Calculated properties

formula, space group, system, method, "nearest-neighbour Na–As distance, charge state -1 [Å]", magnitude of the Na displacement from its lattice site for defect charge -1 [Å]
CuAu-ordered GaAlAs2, P-4m2, "Na on Ga's site, an ordered alloy", DFT-r2SCAN, 2.66, 0.20